Calculated properties

DFT-PBEsol predicts that LaHfNO2 in No. 51 (at 3 GPa) has an average volume per atom of 14 Å3/atom.

rSCAN predicts that ordered Sc0.5Al0.5N in No. 166 (under uniaxial strain of +3% in the [11-20] direction) has an average volume per atom of 10 Å3/atom.